Simulation summary

Formula & Space group & System & Theory & Bulk modulus [GPa] \\
\hline
ordered Ta₀.₅Nb₀.₅MnNi₂ & P4/mmm, tetragonal & periodic 1/1 multilayer & PET-OMat-S (machine-learned potential) & 121 \\
ScNbCN & P3̄m1, trigonal & periodic 4/4 multilayer & PET-OMat-S (machine-learned potential) & 228 \\
Sc2Hf4AsP & C2/m & 2 + 2 superlattice & SevenNet-l3i5 (machine-learned potential) & 113 \\
Ca₂Ni₃CuGe₂ & P3m1, trigonal & - & PBEsol & 78 \\
Hf₄GaGe & P4/nbm, tetragonal & periodic 1/1 multilayer & PET-MAD-S 1.6 (machine-learned potential) & 111 \\
Sc₂AgCu & Cmcm, orthorhombic & - & MACE-MPA-0 (machine-learned potential) & 74 \\
ordered YNiCuZn₀.₅Cd₀.₅ & Pm, monoclinic & periodic 1/1 multilayer & SevenNet-0 (machine-learned potential) & 74 \\
Pt6SnPb & R-3m & 2 + 2 superlattice & PET-OMat-S (machine-learned potential) & 180 \\